Computed values

[HSE06] SbGaS2Te(010) (space group Cc, #9), 13.9 Å slab: calculated smallest direct gap = 1.676 eV
[MS0] ScHf2Zn9(100) (space group C2/m, #12), 12.5 Å slab: density of states within about 0.2 eV of the Fermi level = 0.616 states/eV per atom